compound & space group & case & method & remark & result & observed \\
\hline
Mg$_2$O$_5$Zn$_3$ & Imm2 & - & HSE06@PBE & - & calculated largest energy gap near the Fermi level 3.216 eV; calculated occupied-unoccupied gap 3.216 eV & Zn0.6Mg0.4O (alloy, wurtzite, P63mc): optical gap = 4.35 eV (film, 298 K, direct-gap plot, excitonic edge, barrier layer, optical transmittance) \\
CrMoO$_5$S & Pm & - & PBE+D3(BJ) & - & mean spacing of neighbouring layers 5.160 Å & - \\
copper(II) oxide & P4$_2$/mmc & (101)-oriented surface, 7.7-Å-thick slab & DFT (PBEsol) & - & work function Φ 5.55 eV & CuO (C2/c): work function = 5.34 eV (photoemission) \\
Al$_3$As$_4$Ga$_5$N$_3$Sb & P3m1 & - & DFT (LDA) & - & E$_f$ -0.25 eV/atom & - \\
AlCu$_2$InO$_4$ & C2/m & - & SevenNet-l3i5 (machine-learned potential) & - & lowest zone-centre optic mode frequency (negative when imaginary) 102.1 cm^-1 & - \\
CdSe & Fm-3m & - & RPBE & - & calculated VBM–CBM gap 0.00 eV & CdSe (phase not stated): band gap = 1.7 eV (bulk macrocrystals) \\
GeNP$_7$Si$_5$ & Pm & - & PET-OMat-S (machine-learned potential) & doubtful: the cell and its end members may not have kept one structure & E$_{mix}$ (ref. GeSi$_5$N$_8$ and GeSi$_5$P$_8$, both Pm) -109.9 meV per atom & - \\
zinc-blende indium(III) nitride & - & (110)-oriented surface, 12.5-Å-thick slab & DFT (PBE) & - & valence band maximum below the vacuum level 5.15 eV & - \\
Al$_3$Co$_4$Fe & Im$\bar{3}$m & point defect Co$_\text{Al}^{0}$, 32-atom supercell, referenced to the pure elements & DFT (PBE) & - & defect formation energy 1.67 eV & - \\
SC16 aluminum arsenide & - & (001)-oriented surface, 10.4-Å-thick slab & DFT (PBEsol) & - & valence band maximum below the vacuum level 5.37 eV & AlAs (F-43m): ionisation energy = 6 eV \\
TaCu & R-3m & (10-10) surface, 4.0 Å film & DFT (PBE) & - & N(E) within ~0.2 eV of E$_F$ 0.909 states/eV per atom & - \\
GaSe$_3$Y & P3m1 & - & DFT (r2SCAN) & - & calculated lowest direct bandgap 0.675 eV & - \\
TiSn2Se6 & R-3 & sheet, 1 layer & DFT (LDA) & - & N(E) within ~0.2 eV of E$_F$ 0.392 states/eV per atom & - \\
Cd$_3$S$_2$Se$_2$Zn & P3m1 & point defect Mg$_\text{Zn}$, sublattice concentration 1/4 & HSE06@PBE & - & calculated largest energy gap near the Fermi level 1.631 eV; calculated occupied-unoccupied gap 1.631 eV & - \\
Cu & Fm-3m & (311) surface, 10.7 Å film & MACE-MPA-0 (machine-learned potential) & - & surface energy per unit area 1.49 J m-2 & Cu (Fm-3m): mean surface energy = 1.725 J/m² (crystal-vapor) \\
HgMgSeTe & R3m & (11$\bar{2}$0)-oriented surface, 8.9-Å-thick slab & DFT (PBE) & - & valence band maximum below the vacuum level 5.45 eV & - \\
Ge5Si9 & R3m & - & PET-OMat-S (machine-learned potential) & - & Hill shear modulus 55.58 GPa; E$_{Hill}$ 133.6 GPa; second-order elastic constant C$_{11}$ 156.8 GPa; second-order elastic constant C$_{12}$ 38.52 GPa; second-order elastic constant C$_{13}$ 29.02 GPa; second-order elastic constant C$_{33}$ 165.7 GPa & - \\
ZrHfBr4Cl2 & C2/m & - & rev-vdW-DF2 & - & atomic volume 28.7 Å^3/atom & - \\
Ag$_2$PdSn & Pmn2$_1$ & (100)-oriented surface, 7.0-Å-thick slab & PET-MAD-S 1.6 (machine-learned potential) & - & surface energy per unit area 0.85 J m-2 & - \\
MoW$_4$ & Fmmm & (010)-oriented surface, 6.8-Å-thick slab & DFT (PBE) & - & surface energy per unit area 3.24 J m-2 & - \\
LuO$_7$ScSi$_2$ & C2 & point defect Sb$_\text{Si}$, sublattice concentration 1/8 & DFT (PBEsol) & - & lattice constant a 6.671 Å; lattice parameter b 8.737 Å; c-axis length 4.746 Å; average distance from the dopant site to its 4 nearest neighbors 2.032 Å; volumetric strain based on volume per atom 2.743 % & - \\
CoFe$_2$Ni & Imm2 & (100)-oriented surface, 7.4-Å-thick slab & DFT (PBE) & - & work function Φ 4.22 eV & - \\
NaCuAs & P63/mmc & Zr substituting for Na, 1 in 8 & DFT (r2SCAN) & doubtful & N(E) within ~0.4 eV of E$_F$ 0.400 states/eV per atom & - \\
B20 CoGe & P213 & (001) surface, 4.6 Å film & DFT (PBE) & - & work function Φ 4.40 eV & - \\